ordered Ga0.5Al0.5P0.5As0.5 (space group #160) by MS2 => ΔHf -0.51 eV per atom
CuPS2 (space group #62) by PBE+D3(BJ) => ΔHf -0.19 eV per atom
Ga7P4Sb3 (space group #8), Cm order with 33% unlike pairs by DFT-PBE => ΔHf -0.25 eV per atom
Hf2ZrC3 (space group Immm) by PET-OMAD-S (machine-learned potential) => ΔHf -0.98 eV per atom
aluminum tantalum nitride Al3Ta3N8 (space group #6) by DFT-PBE (remark: doubtful: it includes the strain energy of another functional's geometry) => ΔHf -1.00 eV per atom
Ni3Sn3Sb (space group Cm) by DFT-PBE => ΔHf -0.22 eV per atom
PtIrSi (space group Pm) by RPBE => ΔHf -0.48 eV per atom
BiSeCl (space group #62) by MACE-MPA-0+D3(BJ) (machine-learned potential) => ΔHf -0.81 eV per atom
tungsten molybdenum rhenium selenide WMo2ReSe8 (space group #25) by rev-vdW-DF2 => ΔHf -0.51 eV per atom
Ni3Sn2Bi2 intermetallic (space group #8) by rSCAN (remark: doubtful: it includes the strain energy of another functional's geometry) => ΔHf -0.03 eV per atom
SnCd3S4 (space group P4/mmm) by SevenNet-l3i5 (machine-learned potential) (remark: doubtful: it includes the strain energy of another functional's geometry) => ΔHf -0.47 eV per atom
yttrium manganese silicide YMnSi (space group #129) by SevenNet-0 (machine-learned potential) => ΔHf -0.61 eV per atom